Calculated properties

With r²SCAN, we obtain for the O-P pair (interstitial O and P on Cu's site) in Cu (space group Fm-3m) (108-site supercell) (remark: not checked against measurements; only an order of magnitude, with no vibrational entropy) a log₁₀ K_eq for the pairing reaction X + Y ⇌ XY at 100 °C (dilute limit, concentrations normalized per host atom) of 7.1 and a log₁₀ K_eq for the pairing reaction X + Y ⇌ XY at 400 °C (dilute limit, concentrations normalized per host atom) of 4.3.
With RPBE on rescaled r2SCAN geometries, we obtain for the N-O pair (interstitial N and interstitial O) in Al2Cu (space group I4/mcm) (θ phase, 96-atom host supercell) (remark: not checked against measurements; only an order of magnitude, with no vibrational entropy) a log₁₀ K_eq for the pairing reaction X + Y ⇌ XY at 100 °C (dilute limit, concentrations normalized per host atom) of 3.4 and a log₁₀ K_eq for the pairing reaction X + Y ⇌ XY at 400 °C (dilute limit, concentrations normalized per host atom) of 2.2.
With RPBE on rescaled r2SCAN geometries, we obtain for the In-Pt pair (In on Ag's site and Pt on Ag's site) in Ag (space group Fm-3m) (supercell, N_sites = 108) (remark: not checked against measurements; only an order of magnitude, with no vibrational entropy) a log₁₀ K_eq for the pairing reaction X + Y ⇌ XY at 100 °C (dilute limit, concentrations normalized per host atom) of 2.5 and a log₁₀ K_eq for the pairing reaction X + Y ⇌ XY at 400 °C (dilute limit, concentrations normalized per host atom) of 1.9.
Calculations on the Mo-H pair (Mo on Al's site and interstitial H) in Al (space group Fm-3m) (supercell, N_sites = 108) with r²SCAN (remark: not checked against measurements; only an order of magnitude, with no vibrational entropy) yield a log₁₀ K_eq for the pairing reaction X + Y ⇌ XY at 100 °C (dilute limit, concentrations normalized per host atom) of 3.5 and a log₁₀ K_eq for the pairing reaction X + Y ⇌ XY at 400 °C (dilute limit, concentrations normalized per host atom) of 2.3.
With r²SCAN, we obtain for the O-O pair (O off-centre on a vacant Ir site) in Ir (space group Fm-3m) (supercell, N_sites = 108) (remark: not checked against measurements; may include binding to the vacancy beside O; the two sharing one site, which wasn't tried, may be lower; the interaction reaches far, so further shells and periodic images may matter; only an order of magnitude, with no vibrational entropy) a log₁₀ K_eq for the pairing reaction X + Y ⇌ XY at 100 °C (dilute limit, concentrations normalized per host atom) of 9.4 and a log₁₀ K_eq for the pairing reaction X + Y ⇌ XY at 400 °C (dilute limit, concentrations normalized per host atom) of 5.2.
Calculations on the O-O pair (interstitial O) in Rh (space group Fm-3m) (supercell, N_sites = 108) with RPBE on rescaled r2SCAN geometries (remark: not checked against measurements; the interaction reaches far, so further shells and periodic images may matter; only an order of magnitude, with no vibrational entropy) yield a log₁₀ K_eq for the pairing reaction X + Y ⇌ XY at 100 °C (dilute limit, concentrations normalized per host atom) of 4.0 and a log₁₀ K_eq for the pairing reaction X + Y ⇌ XY at 400 °C (dilute limit, concentrations normalized per host atom) of 2.3.
With r²SCAN, we obtain for the C-C pair (interstitial C) in Mo (space group Im-3m) (supercell, N_sites = 108) (remark: not checked against measurements; the interaction reaches far, so further shells and periodic images may matter; only an order of magnitude, with no vibrational entropy) a log₁₀ K_eq for the pairing reaction X + Y ⇌ XY at 100 °C (dilute limit, concentrations normalized per host atom) of 5.2 and a log₁₀ K_eq for the pairing reaction X + Y ⇌ XY at 400 °C (dilute limit, concentrations normalized per host atom) of 3.1.
Calculations on the Ti-Ti pair (Ti on Al's site) in AlNi (space group Pm-3m) (CsCl structure, 108-atom host supercell) with r²SCAN (remark: not checked against measurements; may not be converged with the k-mesh; only an order of magnitude, with no vibrational entropy) yield a log₁₀ K_eq for the pairing reaction X + Y ⇌ XY at 100 °C (dilute limit, concentrations normalized per host atom) of 1.7 and a log₁₀ K_eq for the pairing reaction X + Y ⇌ XY at 400 °C (dilute limit, concentrations normalized per host atom) of 1.4.
Calculations on the O-O pair (interstitial O) in Co (space group Fm-3m) (supercell, N_sites = 108) with PBEsol on rescaled r2SCAN geometries (remark: not checked against measurements; only an order of magnitude, with no vibrational entropy) yield a log₁₀ K_eq for the pairing reaction X + Y ⇌ XY at 100 °C (dilute limit, concentrations normalized per host atom) of 3.0 and a log₁₀ K_eq for the pairing reaction X + Y ⇌ XY at 400 °C (dilute limit, concentrations normalized per host atom) of 2.0.
Calculations on the Ti-C pair (Ti on Ru's site and interstitial C) in Ru (space group P6_3/mmc) (supercell, N_sites = 96) with RPBE on rescaled r2SCAN geometries (remark: not checked against measurements; only an order of magnitude, with no vibrational entropy) yield a log₁₀ K_eq for the pairing reaction X + Y ⇌ XY at 100 °C (dilute limit, concentrations normalized per host atom) of 6.7 and a log₁₀ K_eq for the pairing reaction X + Y ⇌ XY at 400 °C (dilute limit, concentrations normalized per host atom) of 4.1.